Computed values

formula	symmetry	functional	⟨q_Bader⟩(Ta) [e]	⟨q_Bader⟩(Ni) [e]	⟨q_Bader⟩(Cu) [e]
tetragonal Cu4Ni15Ta	No. 123	r2SCAN meta-GGA	1.37	-0.10	0.04